orthorhombic Cs2Ga2Br3Cl3 (Fmm2), (110) surface plane, 7.5-Å-thick slab / HSE06 hybrid DFT / electron affinity χ 2.54 eV